According to hybrid DFT (HSE06), oxygen vacancy near the Al2O3/Al0.25Ga0.75N(0001) interface (4.7 Å into amorphous Al2O3 from interface 2 (N face, (000-1), of Al0.25Ga0.75N), site bonded to 3 Al) (remark: one site in one model; a lower structure may be missing; this method missed its lab check; includes rebonding) has a vertical transition level relative to the valence band maximum of Al0.25Ga0.75N, q = +2 → +1 of 4.08 eV, an E_relax after vertical transition (+2 → +1) of 1.29 eV, a vertical transition level relative to the valence band maximum of Al0.25Ga0.75N, q = +1 → +2 of 1.11 eV, an E_relax after vertical transition (+1 → +2) of 1.68 eV and an offset ΔQ of the potential energy minima in the configuration coordinate diagram, +2/+1 of 3.5 amu^½ Å.

At the DFT (r2SCAN) level, a Zn atom (bonded to 5 O; to 4 O without the defect; 2.89 Å from the defect) at interstitial H (charge +1; as a hydroxyl; nearest metals Ga at 2.5 Å, Zn at 2.5 Å, Zn at 2.9 Å, In at 3.1 Å and In at 3.4 Å) in reduced-density amorphous InGaZnO4 (ρ = 5.24 g cm⁻³) (remark: not checked against measurements; a learned potential made the glass; without the cell's charged background, about 0.2 eV higher per unit of positive charge; with the core hole its sign may differ) shows an initial-state Zn 1s binding energy relative to the average for zinc in the defect-free film of -0.16 eV and an initial-state contribution to the Zn 1s binding energy shift, referenced to the same atom with no defect present of -0.12 eV.

At the optB88-vdW//r²SCAN+rVV10 level, the reaction MoCl5 → MoCl4* + Cl* at a full inhibitor layer of bis(dimethylamino)dimethylsilane (bound by SiMe2(NMe2)2 → SiC4H12N* + C2H6N*; 1.1 per nm²) on bare (100) face of TiN (1.78 nm² periodic slab model) (remark: not checked against measurements; other bonds change too) shows a ΔE, separated reactants → adsorbed products of -4.01 eV.

At the r²SCAN+rVV10 on rescaled rev-vdW-DF2 geometries level, atomic Cl on the Al-terminated RuAl(100) surface (1.4 Cl atoms/nm², most stable site) (remark: the same calculation in rev-vdW-DF2 missed its lab check on pure metals) shows an adsorption energy (Cl taken from gaseous HCl minus ½ H2, negative if exothermic) of -2.03 eV.

According to PBEsol ΔSCF on r²SCAN+rVV10 geometries, a surface Ru atom (bonded to 2 H and 9 Ru, and to Al of the adsorbate; level with the adsorbate-free surface's top heavy atom; one of 2 alike) beside reacted AlMe2(OiPr) (split into C4H10AlO (on Ru) and CH4 (with H from the slab, with no bond to the surface)) on H-covered Ru(0001) (θ = 1 ML, fcc sites) (coverage 0.99 × 10¹⁴ cm⁻²) (remark: its lab check passed, but had no case like this; other products may be lower) has a Ru 3d5/2 binding energy (referenced to the Fermi level, calibrated to one measured line) of 279.65 eV and an EB(Ru 3d5/2) − EB(substrate Ru 3d5/2) of -0.34 eV.

According to rev-vdW-DF2, BBB(a) → B2(a) + B(a) on NiAl(110)-Al/Ni (remark: the saddle has no imaginary mode on a rigid slab; the surface itself rearranges) has a B–B distance at the transition state (breaking bond) of 2.57 Å, a net Bader charge of the adsorbate at the transition state of -2.33 e and an E_ZPE(TS) − E_ZPE(IS) of -0.02 eV.

According to transition-state theory on HSE06-D3(BJ)//r²SCAN+rVV10, the reaction O-H* + SiH2I2 → O-SiH2I* + HI on OH-terminated amorphous SiO2 (4.1 OH nm⁻²) (lateral cell area 1.45 nm², under 10 Pa of gas) (remark: r2SCAN+rVV10 missed its lab check on sticking probabilities; one patch of a glass that a learned potential made; the slab has a lower form) has an Arrhenius parameter Ea for the rate constant from the adsorbed state at 250 °C of 1.00 eV, a log10 of the first-order rate constant for reaction of the adsorbed species, in s⁻¹, at 250 °C of 1.9, a log10 of the rate constant of the reverse reaction in s⁻¹ at 250 °C of 3.1 and a log10 of the reaction probability at 250 °C of -6.6.

At the PBEsol on HSE06 geometries level, an O dangling bond (backed by one Si) (charge 0; spin moment 1 μB; 3.3 Å into the amorphous SiO2 from the interface at the Si face (0001) of 4H-SiC; nearest its centre are O at 0.0 Å, Si at 1.7 Å and O at 2.6 Å) in a stack of SiO2/4H-SiC stack with (0001) and (000-1) interfaces (remark: atoms' shifts narrowly missed their lab check; one small model of the interface) shows a defect-induced initial-state ΔEB(O 1s) for one atom at a distance of 3.1 Å from the defect center of -0.14 eV, a defect-induced initial-state ΔEB(Si 2p) for one atom at a distance of 3.2 Å from the defect center of -0.26 eV, a defect-induced initial-state ΔEB(O 1s) for one atom at a distance of 3.3 Å from the defect center of -0.17 eV, a defect-induced initial-state ΔEB(O 1s) for one atom at a distance of 3.4 Å from the defect center of -0.15 eV, a defect-induced initial-state ΔEB(Si 2p) for one atom at a distance of 3.6 Å from the defect center of -0.02 eV and a defect-induced chemical shift of the oxygen 1s binding energy (initial state, one atom, lower-valued of 2 environments at 3.7 Å from the defect centre) of -0.13 eV.

According to DFT (r2SCAN), C interstitial at the asymmetric Σ33 (-2 -13 5)/(-3 -3 2) grain boundary in bcc Mo (misorientation angle 33.6°) (site no. 32 of 76 in order of increasing energy from a machine-learning potential, 0.72 solutes per nm²) has a d_min(C-Mo) of 2.05 Å, a Bader charge on the carbon solute of -1.52 e and a Voronoi volume of the C solute of 10.2 Å3.

At the r²SCAN+rVV10 level, cubic rocksalt (B1) GaN with 16.7% scandium substitution on the cation sublattice (σ = 0, single SQS configuration, Ga40Sc8N48) shows an a lattice parameter of 4.263 Å.

According to BEEF-vdW on rescaled rev-vdW-DF2 geometries, substitutional S on one Al site 4.7 Å below the Al-terminated θ-CuAl2(001) surface (S shifts off the site during geometry optimization) (remark: the same calculation in rev-vdW-DF2 missed its lab check on pure metals) has an E_sub (S from H2S(g) − H2(g), Al to Al(s)) of 0.68 eV.

According to B2GP-PLYP-D3(BJ)//ωB97X-D3(BJ), gaseous Hf(MeCp)2 (name: bis(methylcyclopentadienyl)hafnium) (remark: not checked against measurements; more diffuse functions might bind the anion more) has a negative-ion vertical detachment energy of 0.17 eV.